DFT results

We ran HSE06 on AuScS2 in R-3m and found that its theoretical E_gap is 2.15 eV.